compound; space group; case; experiment; functional; remark; result
SrRuO3; Cmcm; under 5 GPa pressure; -; PBE; -; density of states at the Fermi energy 0.422 states/eV per atom
HgZnOS; P3m1; -; -; MACE-MPA-0 (machine-learned potential); -; E_f -0.5 eV atom⁻¹
Ba2ZrPbO6; P4/mmm; -; -; PBE; -; computed bandgap 1.2 eV
ZrTaCu2; P4mm; -; -; EAM (force field); without LO-TO splitting; highest-frequency Γ mode without LO–TO splitting 246 cm^-1
In6AlGaSe8; Amm2; in the In6AlGaTe8 lattice; -; rSCAN; -; computed bandgap 1.2 eV
beta-TiCl3; P6_3/mcm; -; TiCl3 (BiI3 type, R-3): formation enthalpy = -172.5 kcal/mol (298 K); PET-OMat-S (machine-learned potential); doubtful: it includes the strain energy of another functional's geometry; E_f -1.8 eV atom⁻¹
Ba2TiSnO6; Fm-3m; -; -; vdW-DF-C09; -; E_f -3.0 eV atom⁻¹
Ca2TiSnO6; Pmm2; -; -; PBEsol; doubtful; effective mass of electrons 0.65 m₀
LuYTi2O6; P4/mmm; -; -; PBEsol; -; computed bandgap 0.0 eV
HfZrTi2O8; Cm; -; -; r²SCAN; -; computed bandgap 3.8 eV
Si2Bi2O; I4/mmm; under 2 GPa pressure; -; MS2; -; average DOS within approximately ±0.2 eV of the Fermi level 0.357 states/eV per atom
NaLi2F3; I4/mmm; uniaxial strain ε = -1% along [001]; -; SevenNet-l3i5 (machine-learned potential); -; volume 10 Å3/atom